We ran r2SCAN on ScZrCSe (space group #187) and found that its CIELAB lightness is 70, its color coordinate a* is -6, its CIELAB b* is 1 and its C* (CIELAB color) is 6.
We ran r2SCAN on RuRh2Zn (space group P4/mmm) and found that its CIELAB lightness is 87, its color coordinate a* is 0.00, its CIELAB b* is -1 and its C* (CIELAB color) is 1.